Computed values

An O atom (bonded to 1 In, 1 Ga and 1 Zn; 2.77 Å from the defect) at an O vacancy (charge 0; the missing O was bonded to 2 Ga and 1 Zn; nearest metals Ga at 1.4 Å, Ga at 1.4 Å, Zn at 2.1 Å, In at 3.1 Å and Zn at 3.2 Å) in amorphous InGaZnO_x (In/Ga/Zn molar ratio 1/1/2) was studied in r²SCAN (remark: not checked against measurements; a learned potential made the glass; with the core hole its sign may differ), where its initial-state O 1s core-level shift (CLS) from the mean O binding energy in the defect-free film equals -0.31 eV and its initial-state O 1s core-level shift (CLS) from the same atom's binding energy in the pristine structure equals 0.03 eV.